DFT results

formula & symmetry & system & theory & result \\
\hline
Ti5Ni4P4 & P-1 & neutral Ti vacancy (11-fold site), 26-atom cell & PBEsol+DMFT & largest screened d-shell local moment in the paramagnetic phase 0.163 Bohr magnetons; max. instantaneous d moment 1.627 Bohr magnetons \\
Al6Zn2Rh(10-10) slab & P-62m, No. 189 & 6.1 Å slab & PBEsol+DMFT & largest screened d-shell local moment in the paramagnetic phase 0.044 Bohr magnetons; max. instantaneous d moment 1.097 Bohr magnetons; quasi-particle mass in units of the bare band mass 1.012 \\
FeZr3(110) slab & P4/mmm, No. 123 & 4.5 Å slab & PBEsol+DMFT & largest screened d-shell local moment in the paramagnetic phase 0.329 Bohr magnetons; max. instantaneous d moment 1.789 Bohr magnetons; quasi-particle mass in units of the bare band mass 1.154 \\
Fe4Bi3LaO12 & Pm, No. 6 & neutral Fe-on-Bi antisite (site 2 of 3), 40-atom simulation cell & PBEsol+DMFT & largest screened d-shell local moment in the paramagnetic phase 4.778 Bohr magnetons; max. instantaneous d moment 4.799 Bohr magnetons \\
double perovskite strontium aluminum tantalate & - & Cu-on-Ta substitution, 1 of 4 replaced & PBEsol+DMFT & largest screened d-shell local moment in the paramagnetic phase 0.000 Bohr magnetons; max. instantaneous d moment 0.961 Bohr magnetons \\
Al2ZnCu4Mn & P4/mmm, No. 123 & Hg-on-Al substitution (next to 8 Cu and 4 Mn), 1 of 8 replaced & PBEsol+DMFT & largest screened d-shell local moment in the paramagnetic phase 3.187 Bohr magnetons; max. instantaneous d moment 3.387 Bohr magnetons \\
RhNi5Cu6 & P2/m & - & PBEsol+DMFT & largest screened d-shell local moment in the paramagnetic phase 0.337 Bohr magnetons; max. instantaneous d moment 1.138 Bohr magnetons; quasi-particle mass in units of the bare band mass 1.899 \\
hcp cobalt metal & P63/mmc, No. 194 & substitutional Ge atom, x_Ge = 4.17% & PBEsol+DMFT & largest screened d-shell local moment in the paramagnetic phase 0.658 Bohr magnetons; max. instantaneous d moment 1.588 Bohr magnetons \\
TiZrN & C2/m, No. 12 & - & PBEsol+DMFT & largest screened d-shell local moment in the paramagnetic phase 0.115 Bohr magnetons; max. instantaneous d moment 1.497 Bohr magnetons; quasi-particle mass in units of the bare band mass 1.096 \\
γ-trisilicon tetranitride & Fd-3m, No. 227 & Pd-on-Si substitution (6-fold site), x_Pd = 16.7% & PBEsol+DMFT & largest screened d-shell local moment in the paramagnetic phase 0.032 Bohr magnetons; max. instantaneous d moment 1.074 Bohr magnetons \\
Pd3Ni7 & P-6m2 & Zn substituting for Ni (site 4 of 4), 14.3% Zn & PBEsol+DMFT & largest screened d-shell local moment in the paramagnetic phase 0.541 Bohr magnetons; max. instantaneous d moment 1.061 Bohr magnetons \\
AuMn2C(11-20) slab & R-3m, No. 166 & 7.2 Å slab & PBEsol+DMFT & largest screened d-shell local moment in the paramagnetic phase 3.173 Bohr magnetons; max. instantaneous d moment 3.415 Bohr magnetons \\
GaCuRhTa & F-43m, No. 216 & - & PBEsol+DMFT & largest screened d-shell local moment in the paramagnetic phase 0.025 Bohr magnetons; max. instantaneous d moment 1.223 Bohr magnetons; quasi-particle mass in units of the bare band mass 1.032 \\
TiZr2Ga2 & P4/mbm & - & PBEsol+DMFT & largest screened d-shell local moment in the paramagnetic phase 0.717 Bohr magnetons; max. instantaneous d moment 1.725 Bohr magnetons; quasi-particle mass in units of the bare band mass 1.382 \\
FeCo4PtNi6 & Immm & - & PBEsol+DMFT & largest screened d-shell local moment in the paramagnetic phase 2.455 Bohr magnetons; max. instantaneous d moment 2.715 Bohr magnetons \\
TaMo2VS8 & P-6m2, No. 187 & neutral native Ta interstitial, 36-atom simulation cell & PBEsol+DMFT & largest screened d-shell local moment in the paramagnetic phase 0.566 Bohr magnetons; max. instantaneous d moment 1.843 Bohr magnetons \\
Mn5ZnGa2 & I4/mmm & (100) surface, 3.8 Å film & PBEsol+DMFT & largest screened d-shell local moment in the paramagnetic phase 3.370 Bohr magnetons; max. instantaneous d moment 3.557 Bohr magnetons \\
AlCr4Te8 & F-43m, No. 216 & - & PBEsol+DMFT & largest screened d-shell local moment in the paramagnetic phase 3.369 Bohr magnetons; max. instantaneous d moment 3.582 Bohr magnetons \\
AlCo2RuC & P4/mmm, No. 123 & - & PBEsol+DMFT & largest screened d-shell local moment in the paramagnetic phase 0.313 Bohr magnetons; max. instantaneous d moment 1.479 Bohr magnetons \\
InFe2Ba3O9 & P-3m1, No. 164 & Al-on-Fe substitution, 1 of 4 replaced & PBEsol+DMFT & largest screened d-shell local moment in the paramagnetic phase 3.052 Bohr magnetons; max. instantaneous d moment 3.297 Bohr magnetons \\
Cr2SrP2 & I4/mmm, No. 139 & - & PBEsol+DMFT & largest screened d-shell local moment in the paramagnetic phase 1.184 Bohr magnetons; max. instantaneous d moment 2.274 Bohr magnetons \\
NiPt5(010) slab & Cmmm, No. 65 & 17.4 Å slab & PBEsol+DMFT & largest screened d-shell local moment in the paramagnetic phase 0.512 Bohr magnetons; max. instantaneous d moment 1.065 Bohr magnetons; quasi-particle mass in units of the bare band mass 1.392 \\
MgRh2BiO6 & R3 & C substituting for O (3-fold site), 1 in 24 & PBEsol+DMFT & largest screened d-shell local moment in the paramagnetic phase 0.124 Bohr magnetons; max. instantaneous d moment 1.354 Bohr magnetons \\
In3Rh2(0001) slab & P-3m1, No. 164 & 5.5 Å slab & PBEsol+DMFT & largest screened d-shell local moment in the paramagnetic phase 0.029 Bohr magnetons; max. instantaneous d moment 1.125 Bohr magnetons; quasi-particle mass in units of the bare band mass 1.038 \\
NbSr6O8 & I4/mmm, No. 139 & - & PBEsol+DMFT & largest screened d-shell local moment in the paramagnetic phase 0.859 Bohr magnetons; max. instantaneous d moment 1.469 Bohr magnetons \\
Co3Mn & P-6m2, No. 187 & neutral Mn vacancy, 36-atom simulation cell & PBEsol+DMFT & largest screened d-shell local moment in the paramagnetic phase 0.635 Bohr magnetons; max. instantaneous d moment 2.211 Bohr magnetons \\
Ga4Co8NbTa3 & Pm-3m, No. 221 & - & PBEsol+DMFT & largest screened d-shell local moment in the paramagnetic phase 0.491 Bohr magnetons; max. instantaneous d moment 1.694 Bohr magnetons; quasi-particle mass in units of the bare band mass 1.879 \\
Sc2VInN & P4/mmm & - & PBEsol+DMFT & largest screened d-shell local moment in the paramagnetic phase 1.427 Bohr magnetons; max. instantaneous d moment 2.268 Bohr magnetons \\
Ti2Zr2HfN5 & I4mm, No. 107 & neutral Ti vacancy (site 1 of 2), 50-atom simulation cell & PBEsol+DMFT & largest screened d-shell local moment in the paramagnetic phase 0.155 Bohr magnetons; max. instantaneous d moment 1.462 Bohr magnetons \\
TiNbCo5Al & P4/mmm & neutral Al-on-Co antisite (next to 8 Co and 4 Nb), 32-atom cell & PBEsol+DMFT & largest screened d-shell local moment in the paramagnetic phase 0.229 Bohr magnetons; max. instantaneous d moment 1.734 Bohr magnetons \\
Al4PtCoRu2 & Cmmm, No. 65 & neutral Ru vacancy, 32-atom simulation cell & PBEsol+DMFT & largest screened d-shell local moment in the paramagnetic phase 0.384 Bohr magnetons; max. instantaneous d moment 1.375 Bohr magnetons \\
PrCo2B2 & I4/mmm & (101) surface, 6.6 Å film & PBEsol+DMFT & largest screened d-shell local moment in the paramagnetic phase 0.185 Bohr magnetons; max. instantaneous d moment 1.447 Bohr magnetons; quasi-particle mass in units of the bare band mass 1.265 \\